According to DFT (r2SCAN), CaYRh₄Ge₄ (P4/mmm) has a volume of 17.6 Å^3/atom.
According to DFT (PBE), Co₂NiPdN (P4/mmm) has a magnetic moment per atom of 0.83 μB/atom.